DFT results

HSE06+D3 gives zircon-type ScPO4 (I41/amd) (remark: the highest of several in any direction) an ω_LO(q → 0) of 1240 cm-1.
revPBE gives stibnite-type Bi₂S₃ (remark: it relaxed far from the starting structure; the highest of several in any direction) an ω_LO(q → 0) of 296 cm-1.
HSE06 gives SiP₂O₇ (Pa-3) (remark: the highest of several) an ω_LO(q → 0) of 1364 cm-1.
r2SCAN gives rock-salt TiN (Fm-3m) (remark: the same as its TO mode, since it is a metal in this method) an ω_LO(q → 0) of 523 cm-1.